Computed values

We ran r2SCAN on Sc2Mg3Ti2B12N [R3m] and found that its shear modulus is 161 GPa and its Young's modulus is 377 GPa.

When the (01-18) face of tantalum carbide Ta6C5 [R-3m] is calculated with r2SCAN+D4, the work function is 3.54 eV.

We ran r2SCAN on Cs2HgSiSe4 [Fddd] and found that its density is 4.61 g/cm³ and its cohesive energy is 3.03 eV/atom.

We ran r2SCAN on the (01-18) face of LuTi2B4C [R-3m] and found that its work function is 3.96 eV.

When ZnTa2O6 [P42212] is calculated with r2SCANh, the net moment is 0.00 μB/atom.

When the lutetium copper oxide LuCuO2 [P6_3/mmc] (temperature: 300) is calculated with r2SCAN+U, the lattice thermal conductivity in its best direction at 300 K by the Boltzmann equation in r2SCAN+U is 23.96 W/(m K), the mean lattice thermal conductivity with one isotope of each element at 300 K by the Boltzmann equation in r2SCAN+U is 22.04 W/(m K), the share of the heat-carrying phonons' scattering that is by four-phonon collisions at 300 K by the Boltzmann equation in r2SCAN+U is 10.0 %, the free path beyond which half of the heat is carried at 300 K by the Boltzmann equation in r2SCAN+U is 176.7 nm, the lattice thermal conductivity along a at 300 K by the Boltzmann equation in r2SCAN+U is 20.64 W/(m K) and the lattice thermal conductivity along b at 300 K by the Boltzmann equation in r2SCAN+U is 20.64 W/(m K).

When Ba9Pb16Zr6Ti2O25Se2S14 [Fmm2] is calculated with r2SCAN, the calculated band gap is 0.71 eV.

We ran strained cells' levels (r2SCAN, without spin-orbit coupling) on GeSbS [Pnna] (temperature: 600, bands: hse06, carriers: electrons, doping: 19) and found that its electrons' deformation potential is 2.9 eV.

When Li2Ni9Si3O16 [Cm] is calculated with HSE06, the calculated band gap is 4.16 eV.

When the (11-1) face of Cs7Cu7O12(O2)2 [C2/m] is calculated with r2SCAN+U (remark: may be polar), the surface energy is 0.20 J/m2.

When YFe3 [R-3m] (double counting: fixed, bands: r2scan, kelvin: 600) is calculated with r2SCAN+DMFT at 600 K with a fixed double counting, the resistivity's change with a tenth of the assumed scattering rate is 5 % and the paramagnet's electronic thermal conductivity at 600 K by DMFT is 12.1 W/(m K).

When cubic YbF2 is calculated with r2SCAN, the net moment is 0.00 μB/atom.

When CuZnAuSiTe4 [I-4] is calculated with HSE06+D3, the calculated band gap is 1.30 eV.

We ran phonons at Γ and the response to a field (r2SCAN+rVV10) on Sr4BiAsO [I4mm] and found that its static permittivity, as AMSET was given it is 18.6 and its polar phonon's effective energy is 23 meV.

We ran HSE06, on the structure from r2SCAN, of the electrons alone, at long wavelengths on the barium strontium manganese oxide BaSr3Mn4O12 [R-3m] and found that its refractive index is 2.746 and its birefringence is 0.003.

We ran r2SCAN on the scandium vanadium oxide Sc23VO32 [P4/mmm] and found that its bulk modulus is 194 GPa.

When GeSi7C8 [Pmm2] is calculated with DD-RSH-CAM with spin-orbit coupling, the calculated band gap is 2.41 eV.

When BaTeO3 [R-3] is calculated with HSE06, the energy of formation is -1.88 eV/atom.

We ran r2SCAN, with independent particles on the scandium tungsten molybdenum boride ScWMoB6 [R3m] (gap: HSE06, wavelength: 193, period: 100, width: 30, height: 150) and found that its film's refractive index n at 193 nm is 2.11 and its film's extinction coefficient k at 193 nm is 1.89.

We ran r2SCAN on K2HgCd3Te5 [P-1] and found that its net moment is 0.00 μB/atom.

We ran r2SCAN+rVV10 on GaHf3N2 [P63/mmc] and found that its energy of formation is -1.49 eV/atom.

We ran r2SCAN+rVV10 on ordered GeTe0.5S0.5 [R3m] and found that its volume is 23.8 Å³/atom.

When the titanium tungsten carbide TiWC2 [R-3m] is calculated with linear response in PBEsol, the electron-phonon coupling λ is 0.81.

We ran r2SCAN on the zinc tungsten molybdenum nitride ZnWMoN4 [R3m] (temperature: 300) and found that its lattice thermal conductivity in its best direction at 300 K by the Boltzmann equation in r2SCAN is 25.69 W/(m K), its mean lattice thermal conductivity with one isotope of each element at 300 K by the Boltzmann equation in r2SCAN is 20.87 W/(m K), its share of the heat-carrying phonons' scattering that is by four-phonon collisions at 300 K by the Boltzmann equation in r2SCAN is 18.0 %, its free path beyond which half of the heat is carried at 300 K by the Boltzmann equation in r2SCAN is 26.7 nm, its lattice thermal conductivity along a at 300 K by the Boltzmann equation in r2SCAN is 25.69 W/(m K) and its lattice thermal conductivity along b at 300 K by the Boltzmann equation in r2SCAN is 25.69 W/(m K).